DFT results

compound	space group	method	result
SrCaLa2Pt	P4/mmm	r²SCAN	computed bandgap energy 0.0 eV
IrCoCa2O6	P21/c	r²SCAN+U	spacing between the uppermost valence band and the next one of like spin 0.00 eV
Pb4La5	Pnma	r²SCAN	La 5d projected DOS at the Fermi level (states/eV per La atom) 0.46; La 4f projected DOS at the Fermi level (states/eV per La atom) 0.036; Pb 6s projected DOS at the Fermi level (states/eV per Pb atom) 0.010; Pb 6p projected DOS at the Fermi level (states/eV per Pb atom) 0.16
Au4Mg4Sc3	Immm	r²SCAN	spectral width of the hyperbolic regime 0.00 eV; mean ε2 over 800–2500 nm (interband only, no Drude term) 45
Ir4LaB4	P42/n	r²SCAN	worst-axis ρ0λ 54.6 ×10⁻¹⁶ Ω m²
GaIn4RhSc	P4/mmm	r²SCAN	lightness (L*) 81; a* coordinate in CIELAB color space 3; CIELAB yellow-blue coordinate b* 0.00; CIELAB chroma C* 3
Mg2HfSnO6	R3	r²SCAN shifted to the HSE06 gap	energy at which direct absorption first reaches 1 per micrometre 5.77 eV; computed excess of the optical onset over the energy gap 0.08 eV; energy at which direct absorption first reaches 10 per micrometre 6.20 eV; direct absorption coefficient at 589 nm 0.00 per μm; limiting efficiency of a 0.5-micrometre-thick solar cell based on the direct absorption spectrum 0.0 %
Zr3S	Cmcm	r²SCAN	Zr 4d projected DOS at the Fermi level (states/eV per Zr atom) 0.59; S 3p projected DOS at the Fermi level (states/eV per S atom) 0.033
SnNiYb	Pnma	r²SCAN	ytterbium 5d occupation number per atom 2.0; occupied Yb 5d band center relative to the Fermi level -3.20 eV; ytterbium 4f occupation number per atom 13.7; occupied Yb 4f band center relative to the Fermi level -0.32 eV; nickel 3d occupation number per atom 8.9; occupied Ni 3d band center relative to the Fermi level -1.65 eV
PdNiTl2Cl6	Fm-3m	HSE	computed bandgap energy 1.6 eV
Cd3PrP3	P63/mmc	r²SCAN	me* (∥ ab) 0.47 m_e; electron effective mass along c 0.85 m_e
Fe3CoGa	Cm	r²SCAN	net magnetic moment μ 1.9 μB/atom